DFT results

ordered Sn<sub>0.1</sub>Ge<sub>0.7</sub>Si<sub>0.2</sub> (R3m)
functional: GGA-PBE
density of states within about 0.4 eV of the Fermi level: 0.063 states/eV per atom

ordered Hf<sub>0.5</sub>Zr<sub>0.5</sub>W<sub>2</sub> (F-43m), neutral tungsten-on-zirconium antisite defect (WZr), 24 atoms per supercell
functional: revPBE
density of states within about 0.4 eV of the Fermi level: 0.473 states/eV per atom

Ni<sub>6</sub>PtPdCo<sub>6</sub>Fe<sub>2</sub> (I-42m)
functional: GGA-PBEsol
density of states within about 0.4 eV of the Fermi level: 1.094 states/eV per atom
spin polarisation near the Fermi level: -57.04 %
largest spin moment on one atom: 2.630 μB
energy of mixing from FeCo3PtNi3 and FeCo3PdNi3 in the P-4m2 structure: -2.113 meV/atom

ZnMn (Pm-3m), nickel-for-manganese substitution (NiMn), Ni doping level: 25%
functional: GGA-PBEsol
density of states within about 0.4 eV of the Fermi level: 0.595 states/eV per atom
spin polarisation near the Fermi level: -39.85 %
net spin moment of the cell: 8.171 μB
largest spin moment on one atom: 2.708 μB

Cu<sub>2</sub>Mg Laves phase, neutral copper vacancy (VCu), 24 atoms per supercell
functional: vdW-DF2
density of states within about 0.4 eV of the Fermi level: 0.352 states/eV per atom

FeB-type NiY (Pnma), lanthanum-for-yttrium substitution (LaY), 1 out of 16
functional: r²SCAN
density of states within about 0.4 eV of the Fermi level: 0.712 states/eV per atom

ZrTi4N5 (Immm), O substituting for N (site 1 of 3), 10% O
functional: GGA-PBEsol
density of states within about 0.4 eV of the Fermi level: 0.402 states/eV per atom

NiPtSi<sub>2</sub> (Pmn2<sub>1</sub>), indium-for-silicon substitution (InSi) (site 2 of 2), In doping level: 6.25%
functional: GGA-PBEsol
density of states within about 0.4 eV of the Fermi level: 0.284 states/eV per atom

Y3Cu2 (P63/m)
functional: PBE+rVV10L
density of states within about 0.4 eV of the Fermi level: 1.120 states/eV per atom

In4NP2Sb (P-4m2), Ge substituting for P, 1 in 8
functional: GGA-PBE
density of states within about 0.4 eV of the Fermi level: 0.146 states/eV per atom

GaMo<sub>2</sub>C MAX phase, tin-for-gallium substitution (SnGa), with 25% tin and +1.2% equibiaxial strain parallel to (0001) in the ordered crystal's frame
functional: LDA (VWN)
density of states within about 0.4 eV of the Fermi level: 0.602 states/eV per atom

TiPtSe2Te2 (P-3m1)
functional: LDA
density of states within about 0.4 eV of the Fermi level: 0.627 states/eV per atom
largest spin moment on one atom: 0.000 μB
spin polarisation near the Fermi level: 12.80 %

NbTiC<sub>2</sub> (P2/m)
functional: SCAN
density of states within about 0.4 eV of the Fermi level: 0.285 states/eV per atom

Co<sub>2</sub>VMnLi<sub>4</sub>P<sub>4</sub> (I-42m)
functional: revPBE
density of states within about 0.4 eV of the Fermi level: 0.476 states/eV per atom
spin polarisation near the Fermi level: -5.54 %
largest spin moment on one atom: 1.847 μB

Mo<sub>3</sub>W<sub>2</sub>Si<sub>3</sub> (Ibam), bismuth-for-silicon substitution (BiSi) (next to 4 Mo, 2 Si and 4 W), Bi doping level: 16.7%
functional: GGA-PBEsol
density of states within about 0.4 eV of the Fermi level: 0.645 states/eV per atom

titanium monosilicide (TiSi) (Cmmm), neutral silicon-on-titanium antisite defect (SiTi), 32 atoms per supercell
functional: WC
density of states within about 0.4 eV of the Fermi level: 0.613 states/eV per atom

LaB4C2 (P4/mmm), neutral B vacancy, 28-atom cell
functional: LDA
density of states within about 0.4 eV of the Fermi level: 0.253 states/eV per atom

GaNi<sub>6</sub>Si (P4/mmm), platinum-for-nickel substitution (PtNi) (next to 8 Ni and 4 Si), Pt doping level: 16.7%
functional: RPBE
remark: doubtful
density of states within about 0.4 eV of the Fermi level: 0.684 states/eV per atom
spin polarisation near the Fermi level: -26.52 %

ordered Zr<sub>0.5</sub>Ti<sub>0.5</sub>Si<sub>2</sub> (F222), arsenic-for-silicon substitution (AsSi) (next to 9 Si, 2 Ti and 3 Zr), As doping level: 25%
functional: WC
density of states within about 0.4 eV of the Fermi level: 0.329 states/eV per atom

Ta<sub>3</sub>SiC<sub>4</sub> (P-43m)
functional: r²SCAN+rVV10
density of states within about 0.4 eV of the Fermi level: 0.494 states/eV per atom

Ge<sub>7</sub>C (P3m1), neutral germanium vacancy (VGe) (site 3 of 7), 32 atoms per supercell
functional: revTPSS
density of states within about 0.4 eV of the Fermi level: 0.238 states/eV per atom

Si3CGe2 (Imm2), P substituting for Ge, 10% P
functional: GFN1-xTB (tight binding)
density of states within about 0.4 eV of the Fermi level: 0.102 states/eV per atom

Pt<sub>3</sub>SSe<sub>5</sub> (P3m1), neutral sulfur-on-platinum antisite defect (SPt) (site 1 of 3), 36 atoms per supercell
functional: PBE+D3(BJ)
density of states within about 0.4 eV of the Fermi level: 0.255 states/eV per atom

ZrHf<sub>2</sub>CN<sub>2</sub> (P-3m1), neutral zirconium vacancy (VZr), 24 atoms per supercell
functional: GGA-PBE
density of states within about 0.4 eV of the Fermi level: 0.179 states/eV per atom

Ru<sub>3</sub>WO<sub>8</sub> (P2/m), neutral carbon interstitial defect (C<sub>i</sub>), 24 atoms per supercell
functional: AM05
density of states within about 0.4 eV of the Fermi level: 0.487 states/eV per atom

Sn7GeSi4C4 (Cm)
functional: GGA-PBEsol
density of states within about 0.4 eV of the Fermi level: 0.333 states/eV per atom
energy of mixing from Ge2SiC and Sn2SiC in the Pmn21 structure: 1.912 meV/atom

ReMo<sub>3</sub>Te<sub>8</sub> (Pmm2), neutral molybdenum-on-tellurium antisite defect (MoTe) (site 4 of 4), 24 atoms per supercell
functional: SCAN
density of states within about 0.4 eV of the Fermi level: 0.411 states/eV per atom

OsBe<sub>3</sub>Mn<sub>4</sub>Ti<sub>8</sub> (Pm-3m), neutral beryllium-on-manganese antisite defect (BeMn) (site 1 of 2), 32 atoms per supercell
functional: r²SCAN
density of states within about 0.4 eV of the Fermi level: 0.604 states/eV per atom

CsCl-type SiRu, neutral silicon vacancy (VSi), 32 atoms per supercell
functional: GGA-PBE
density of states within about 0.4 eV of the Fermi level: 0.277 states/eV per atom

MoN (P63/mmc)
functional: LDA
density of states within about 0.4 eV of the Fermi level: 0.405 states/eV per atom

MnP-type nickel germanide
functional: AM05
density of states within about 0.4 eV of the Fermi level: 0.314 states/eV per atom

SeS<sub>3</sub> (Im-3m)
functional: rev-vdW-DF2
density of states within about 0.4 eV of the Fermi level: 0.506 states/eV per atom